Calculated properties

Within r²SCAN, an O atom (bonded to 2 In and 1 Zn; to 3 In and 2 Zn without the defect; 3.19 Å from the defect) at an O vacancy (charge +2; the missing O was bonded to 3 In and 1 Zn; nearest metals In at 1.8 Å, Zn at 2.2 Å, In at 2.4 Å, In at 2.6 Å and Zn at 3.3 Å) in a-InGaZnO4 (cooling rate 270 K/ps) (remark: such values missed their lab check; a learned potential made the glass; includes a lasting rearrangement of the glass) is found to have a NQCC C_Q for ¹⁷O of 3.35 MHz and a quadrupole asymmetry parameter η of 0.27.